Simulation summary

TlAg15Mg8Ge8Se32 (space group P2) by HSEsol => D_calc 5.24 g/cm³
Mn-Al compound MnAl (space group I41/amd) by r2SCAN => D_calc 4.88 g/cm³, energy relative to competing phases 37 meV per atom, crystal binding energy relative to isolated atoms 3.70 eV/atom, DOS(EF) 0.36 per eV per atom; vs experiment: MnAl (τ (L1_0), P4/mmm): density 5.2 g/cm³